Calculated properties

La3Al4Ge2 (P-62m) | AM05 | calculated band-gap energy: 0.00 eV
niobium silicide Nb₂Si (I4/mcm) | SevenNet-l3i5 (machine-learned potential) (remark: without LO-TO splitting) | highest Γ-point phonon frequency: 349 cm^-1
sodium oxide NaO (P6₃/mmc), P = 3 GPa | r2SCAN | lowest zone-centre optic mode frequency (negative when imaginary): 122.7 cm^-1 | ⟨ε∞⟩: 2.486 | n_avg (long-wavelength limit, mean over directions): 1.577 | optical anisotropy Δn (ne − no): 0.207
barium iridium nickel oxide Ba₂IrNiO₆ (Fm3̄m), biaxial ε∥ = +2%, (001) plane | r2SCAN | maximum local spin moment: 1.755 μB
calcium tin selenide Ca₃SnSe₄ (P4/mmm), P = 2 GPa | HSE06 | volume: 25.7 Å3/atom
calcium indium chloride CaInCl₃ (Cmcm) | SevenNet-l3i5 (machine-learned potential) | formation energy per atom: -1.81 eV atom⁻¹
Sr-Ca-Mg compound Sr₂CaMg₃ (P4/mmm) | SevenNet-0 (machine-learned potential) | Voigt–Reuss–Hill shear modulus: 8.99 GPa | modulus of elasticity (Hill average): 23.48 GPa | elastic stiffness constant C11: 26.52 GPa | elastic stiffness constant C12: 16.52 GPa | elastic stiffness constant C13: 17.23 GPa | elastic stiffness constant C33: 26.77 GPa
thallium aluminum molybdenum oxide TlAlMo₂O₈ (P3̄m1) | LC-ωPBE | volume: 16.8 Å3/atom
Cd₂Se₅Sn₄Te (P3m1) | PBEsol | volume: 25.8 Å3/atom
SSnTe (P6₃mc), uniaxial strain ∥ [11̄00]: -1% | HSE03+SOC | calculated band-gap energy: 0.00 eV
Ti-Ru compound TiRu₃ (Pm3̄m), lattice fixed to that of TiCo₃ | PBEsol | electronic density of states near the Fermi level (within about 0.2 eV): 0.800 states/eV per atom | mean Fermi speed: 5.982 10⁵ m/s
NaInI4 (I-4) | PBEsol (remark: doubtful: it relaxed to a cell whose proportions differ from the given one's by over 8%) | hole effective mass (harmonic mean over directions): 1.195 m_e | elastic stiffness constant C11: 5.69 GPa | elastic stiffness constant C12: 2.60 GPa | elastic stiffness constant C13: 4.09 GPa | elastic stiffness constant C33: 4.19 GPa
sodium silver bromide NaAgBr₆ (R3̄) | r2SCAN | electronic density of states near the Fermi level (within about 0.2 eV): 0.757 states/eV per atom
Ag-Pt compound Ag₂Pt₅ (I4/mmm) | PBEsol | electronic density of states near the Fermi level (within about 0.2 eV): 1.205 states/eV per atom | Voigt–Reuss–Hill shear modulus: 62.92 GPa | modulus of elasticity (Hill average): 172.3 GPa | elastic stiffness constant C11: 322.1 GPa | elastic stiffness constant C12: 155.1 GPa | elastic stiffness constant C13: 188.3 GPa
ThCr2Si2-type GdIr₂Si₂, biaxial ε∥ = +2%, (001) plane | r2SCAN | electronic density of states near the Fermi level (within about 0.4 eV): 0.315 states/eV per atom | max. Γ phonon freq. (computed cell): 475.5 cm^-1 | maximum local spin moment: 7.151 μB | ΔE vs. the undeformed cell: 16.19 meV per atom | average in-plane stress (tensile positive): 7.519 GPa
niobium carbide Nb₂C (P3̄m1), [0001] axis strained by -3.6%, remaining dimensions unchanged | HSE06 | calculated band-gap energy: 0.00 eV; vs lab value: unstrained NbC0.5 (alloy, orthorhombic): band gap 0 eV (a metal, no gap)